DFT results

| formula | symmetry | system | functional | remark | result |
|---|---|---|---|---|---|
| Co3Cu2Pd2Ni | P-4m2 | on the lattice of Co3Pt2Pd2Ni | r²SCAN | - | average nearest-neighbor distance ⟨d_NN⟩ 2.625 Å; ⟨d_NN⟩ (Cu site, 12-fold coordination) 2.657 Å |
| TlNiInF₆ | P312, trigonal | - | r²SCAN | doubtful: two programs disagree under PBEsol | average nearest-neighbor distance ⟨d_NN⟩ 2.106 Å; ⟨d_NN⟩ (In site, 6-fold coordination) 2.095 Å |
| Cd4Sn2S3Se3 | Cm | on the lattice of Pb4Sn2S3Se3 | GGA-PBEsol | - | average nearest-neighbor distance ⟨d_NN⟩ 2.662 Å; ⟨d_NN⟩ (Cd site, 6-fold coordination) 2.966 Å |
| LaYSbBi | R3m, rhombohedral | uniaxial strain ∥ [11-20]: +2%, transverse dimensions constant | r²SCAN | - | average nearest-neighbor distance ⟨d_NN⟩ 3.182 Å; shortest bond length from Bi to its first coordination sphere 3.184 Å; longest Bi–neighbour distance in the first coordination sphere 3.327 Å |
| Y6PdIn2 | P-62m | +3.6% shear strain between [1-100] and [11-20] | r²SCAN | - | average nearest-neighbor distance ⟨d_NN⟩ 3.105 Å; shortest bond length from Pd to its first coordination sphere 2.875 Å; longest Pd–neighbour distance in the first coordination sphere 2.907 Å |
| V2Sn | I4/mmm | +4.5% biaxial strain in the (001) plane, other dimensions held | r²SCAN | - | average nearest-neighbor distance ⟨d_NN⟩ 2.725 Å; shortest bond length from Sn to its first coordination sphere 2.811 Å; longest Sn–neighbour distance in the first coordination sphere 2.907 Å |
| alpha-TiAu | - | +3% biaxial strain parallel to (110), zero out-of-plane strain | r²SCAN | - | average nearest-neighbor distance ⟨d_NN⟩ 2.735 Å; shortest bond length from Ti to its first coordination sphere 2.735 Å; longest Ti–neighbour distance in the first coordination sphere 3.378 Å |
| Ge₃Sn₈C | P3m1, trigonal | +3% biaxial strain parallel to (0001), zero out-of-plane strain | r²SCAN | - | average nearest-neighbor distance ⟨d_NN⟩ 2.599 Å; shortest bond length from Sn to its first coordination sphere 2.636 Å; longest Sn–neighbour distance in the first coordination sphere 2.871 Å |
| Ge₃S₂Te₄ | P3m1, trigonal | in the Hf₃S₂Te₄ lattice | r2SCAN+D3(BJ) | - | average nearest-neighbor distance ⟨d_NN⟩ 2.701 Å; average distance from the Ge site to its first coordination shell 2.689 Å |
| Lu₄CSeS | Imma, orthorhombic | in the Y₄CSeS lattice | GGA-PBEsol | - | average nearest-neighbor distance ⟨d_NN⟩ 2.523 Å; average distance from the Lu site to its first coordination shell 2.649 Å |
| BiOBr | - | two-dimensional (2D) nanosheet, in the BiOCl lattice | r²SCAN | - | average nearest-neighbor distance ⟨d_NN⟩ 2.604 Å; distance between the outermost atomic planes 5.794 Å; ⟨d_NN⟩ (Br site, 8-fold coordination) 3.332 Å |
| ordered In₀.₄Ga₀.₆P | Cm, monoclinic | uniaxial strain ∥ [010]: +2.4%, transverse dimensions constant | HSE | - | average nearest-neighbor distance ⟨d_NN⟩ 2.415 Å; shortest bond length from P to its first coordination sphere 2.369 Å; longest P–neighbour distance in the first coordination sphere 2.557 Å |
| Sn | Cmcm, orthorhombic | +3% biaxial strain parallel to (001), zero out-of-plane strain | r²SCAN | - | average nearest-neighbor distance ⟨d_NN⟩ 2.890 Å; shortest bond length from Sn to its first coordination sphere 2.878 Å; longest Sn–neighbour distance in the first coordination sphere 2.929 Å |
| LaCoIn5 | P4/mmm | +2.25% shear strain between [100] and [001] | r²SCAN | - | average nearest-neighbor distance ⟨d_NN⟩ 2.867 Å; shortest bond length from Co to its first coordination sphere 2.689 Å; longest Co–neighbour distance in the first coordination sphere 2.756 Å |
| Hf₂TaSe₄Te₂ | C2/m, monoclinic | +0.75% [010]/[001] shear strain | r2SCAN+D3(BJ) | - | average nearest-neighbor distance ⟨d_NN⟩ 2.664 Å; shortest bond length from Se to its first coordination sphere 2.621 Å; longest Se–neighbour distance in the first coordination sphere 2.699 Å |
| Pt₃Ni₄Ge₄ | P3m1, trigonal | uniaxial strain ∥ [0001]: +2.4%, transverse dimensions constant | r²SCAN | - | average nearest-neighbor distance ⟨d_NN⟩ 2.409 Å; shortest bond length from Pt to its first coordination sphere 2.440 Å; longest Pt–neighbour distance in the first coordination sphere 2.969 Å |